Task: estimate the PBE0 result for pyrochlore In<sub>2</sub>Ge<sub>2</sub>O<sub>7</sub>.
Answer: calculated E<sub>g</sub> 3.87 eV
When In2Ge2O7 (C2/m) is measured, the band gap is 4.43 eV.

Q: What does PET-OMat-S (machine-learned potential) give for Cd2Hg5S4Se3 in R3m?
A: The atomic volume is 28.3 Å3/atom.

Task: estimate the GGA-PBEsol result for LiBa<sub>4</sub>Bi<sub>3</sub>O<sub>12</sub> in Im-3m (ε_[111] = -2%, uniaxial).
Answer: energy difference ΔE with respect to the unstrained lattice 2.871 meV atom⁻¹ and applied uniaxial stress (σ > 0 for tension) -2.968 GPa

Q: What does HSEsol+SOC give for V2ReS6 in Cm (-0.75% uniaxial strain along [010])?
A: The calculated E<sub>g</sub> is 0.00 eV.

Q: What does WC give for ordered Cd<sub>0.75</sub>Hg<sub>0.25</sub>S<sub>0.75</sub>Se<sub>0.25</sub> in P4/mmm (remark: doubtful)?
A: The extinction coefficient at 589 nm is 0.535.

Task: estimate the HSE06+D3(BJ) result for TaW<sub>2</sub>S<sub>4</sub>Se<sub>2</sub> in P3m1 (+0.75% equibiaxial strain in (0001)).
Answer: calculated E<sub>g</sub> 0.00 eV

Task: estimate the r²SCAN+D4 result for C3H3N7O3 in P-1 (-0.8% biaxial strain in the (100) plane).
Answer: calculated direct band gap 3.458 eV

Q: What does r²SCAN give for In<sub>7</sub>P<sub>5</sub>As<sub>2</sub> in I-4m2 (+1.5% equibiaxial strain in (100))?
A: The lattice parameter c is 42.32 Å, the ρ<sub>calc</sub> is 4.862 g cm⁻³, the avg. NN distance r<sub>NN</sub> is 2.586 Å, the shortest center-to-vertex distance in the P coordination polyhedron is 2.574 Å, the longest center-to-vertex distance in the P coordination polyhedron is 2.594 Å and the lattice strain perpendicular to the (100) planes is -0.951 %.

Task: estimate the r²SCAN result for Ca<sub>2</sub>SnO<sub>4</sub> in Pbam (+3% equibiaxial strain in (010), other strain components zero).
Answer: energy difference ΔE with respect to the unstrained lattice 20.60 meV atom⁻¹ and average in-plane stress (tensile positive) 8.145 GPa

Q: What does r²SCAN+D3(BJ) give for CO<sub>2</sub> in P4<sub>2</sub>/mnm (at 2 GPa) (remark: doubtful: two programs disagree under rVV10)?
A: The m<sub>h</sub>* (harmonic average over directions) is 2.418 m0.

Q: What does EAM (force field) give for Fe<sub>2</sub>Co<sub>2</sub>Ni in R3m?
A: The elastic tensor component C<sub>44</sub> is 41.62 GPa, the ν<sub>VRH</sub> is 0.354, the aggregate compressional wave velocity V<sub>P</sub> is 4.960 km/s, the polycrystalline transverse sound velocity is 2.360 km/s and the Debye temperature from elastic constants is 352.3 K.

Task: estimate the PET-OMat-S (machine-learned potential) result for AgZn<sub>2</sub>ScSe<sub>4</sub> in Pm.
Answer: ΔE<sub>f</sub> -0.81 eV per atom